GGA-PBE predicts that CaO₂Zn (P-4m2) has an effective mass of electrons of 0.32 m_0. GGA-PBE predicts that Mg3Cd2O5 (I4/mmm) has an effective mass of electrons of 0.21 m_0.